Calculated properties

ordered Mg0.2Cd0.8Se(11-20) slab in R3m, no. 160, thickness t = 4.4 Å; PBEsol+D3; E_vac − E_CBM: 3.59 eV